First-principles data

We ran a mean-field microkinetic model on r2SCAN+rVV10//rev-vdW-DF2 (worse than guessing on published processes) on Ru thermal ALD on Ru(0001) with Ru(TMM)(CO)3 as precursor and O3 then H2 as co-reactants (doses: 10 Pa for 2 s then 100 Pa for 10 s then 100 Pa for 10 s, with 5 s purges, tmm: trimethylenemethane) (remark: this model missed its lab check; the model has no sink for the precursor's carbon, so any that stays limits growth; no growth of Ru, with solid RuO2 favoured; that may be false, as this functional puts deposition too far uphill) and found that its net Ru GPC at 100 °C is 0.00 atoms/nm².